DFT results

SrPdP (space group P213), (001) surface, 12.7 Å film; BEEF-vdW; density of states within about 0.2 eV of the Fermi energy: 0.415 states/eV per atom
I₄LiNa₃ (space group Cmmm, #65), Zn_Na center (site 2 of 2), substituted fraction x = 1/12; r²SCAN; net spin magnetisation per cell: 1 μB; largest atomic spin magnetic moment: 0.522 μB
As₂PtRb₂ (space group Cmcm, #63), (100) surface plane, film thickness 13.2 Å; r²SCAN; EA: 1.78 eV
F₃KLi₂ (space group I4/mmm, #139), (100) surface plane, film thickness 3.8 Å; r²SCAN; calculated minimum direct band gap: 6.838 eV
Pd₂Sc₃Zn (space group P4/mmm, #123); GGA-PBEsol (remark: without LO-TO splitting); highest Γ-point phonon frequency: 246 cm-1
TiMo3 (space group P21/m), (010) surface, 4.4 Å film; LDA (remark: doubtful: it includes the strain energy of another functional's geometry); surface formation energy: 3.08 J m-2
fcc iridium (space group Fm3̄m, #225), Co_Ir center, 12.5% Co-doped; optB88-vdW (remark: doubtful); density of states within about 0.4 eV of the Fermi energy: 1.178 states/eV per atom; net spin magnetisation per cell: 0.842 μB; largest atomic spin magnetic moment: 0.527 μB
CuPt₇ (space group Fm3̄m, #225), Sn_Cu center, substituted fraction x = 1/4; r2SCAN+SOC (remark: doubtful); ΔE_sub: -0.84 eV
LuYO4 (space group Cm); HSEsol+SOC; calculated bandgap: 5.69 eV
Zr3Ga3Al (space group C2/m), (001) surface, 12.6 Å film; HSE06 (remark: doubtful: it includes the strain energy of another functional's geometry); surface formation energy: 1.97 J m-2
Ru5Ir (space group P-62m); SCAN+rVV10 (remark: doubtful: it includes the strain energy of another functional's geometry); formation energy per atom: -0.05 eV atom⁻¹
MgAg2MnO4 (space group P2/m), neutral Ag-on-Mn antisite, 32-atom cell, from the pure elements; GGA-PBEsol; E_form: 5.87 eV
Ca₃N₂ (tricalcium dinitride) (space group C2/m, #12), (100) surface plane, film thickness 12.1 Å; r²SCAN; average distance from each atom to its closest neighbor: 2.379 Å; vertical distance between the film's topmost and bottommost nuclei: 11.07 Å; minimum nearest-neighbour distance: 2.296 Å
AlBaPdSr (space group R3m, #160), neutral Al_Pd center, 28-atom supercell, elemental reference states; HSE06 (remark: doubtful: it includes the strain energy of another functional's geometry); E_form: 1.28 eV
GaLa₂Ni₂ (space group C2/c, #15); r²SCAN; minimum nearest-neighbour distance: 2.578 Å
CdHg₂S₂Se (space group Cmc2₁, #36); HSE06; calculated largest energy gap near the Fermi level: 0.803 eV; calculated highest occupied to lowest unoccupied eigenvalue gap: 0.803 eV